First-principles data

crystal & system & method & remark & reaction energy per added molecule (on going from 3.97 to 4.54 per nm², negative if favourable) [eV] & reaction energy per added molecule (on going from 4.54 to 5.29 per nm², negative if favourable) [eV] \\
\hline
clean Ru(0001) & ordered monolayer of the alcohol C4H10O (R-OH → RO* + ½ H2, R = butyl) & BEEF-vdW on rev-vdW-DF2 geometries & not checked against measurements; a small difference, which magnifies errors & 0.0 & -0.4 \\